First-principles data

formula, symmetry, case, functional, remark, CBM depth below vacuum [eV]
ScAgP₂Se₆, "P3̄1c, #163", "isolated sheet, 1 layer", HSE06+D3, -, 3.65
ordered In₀.₅Al₀.₅Sb(112̄0) surface, "R3m, #160", 9.0 Å film, DFT-PBEsol, -, 4.04
MgCd₂SSe₂(001) surface, "Immm, #71", 11.7 Å film, DFT-r2SCAN, -, 4.98
Sr₃SiCl₂(010) surface, "Immm, #71", 13.2 Å film, HISS, -, 1.25
Ca₂MnI₆, -, "Ag_Mn in a sheet, 1 in 4", DFT-HSE06, doubtful: the cell's symmetry or starting geometry may have kept it from a lower structure, 6.42
ScAgTe₂(001) surface, "P4̄2₁m, #113", 18.2 Å film, r²SCAN+D3(BJ), -, 4.25
ZrSnS4, Imma, "(110) surface, 10.3 Å film", HSE03, -, 4.91
TlCuS, "P4/nmm, #129", "isolated sheet, 1 layer", DFT (LDA), -, 2.96
Mg₂Cd₂Se₃Te(112̄0) surface, "R3m, #160", 6.5 Å film, DFT-HSE06, -, 3.42
Sn₂Ge₃Se₂Te₃(112̄0) surface, "R3m, #160", 4.2 Å film, rMS-RPBEl, -, 3.76
YCuBi₂(100) surface, "P4/nmm, #129", 4.5 Å film, BLYP, -, 3.47
PbAt₂, "R3̄m, #166", "isolated sheet, 3 layers", rVV10, -, 4.20
NaIO₃(100) surface, "Pnma, #62", 9.6 Å film, DFT-r2SCAN, -, 3.23
GaAl2PSb2, Cm, "(010) surface, 10.5 Å film", HSEsol, -, 4.20
NaLi₂Sb(110) surface, "Fm3̄m, #225", 21.5 Å film, DFT-HSE06, -, 2.64
PbBi₂S₄, "R3̄m, #166", "isolated sheet, 2 layers", r²SCAN+rVV10, -, 5.22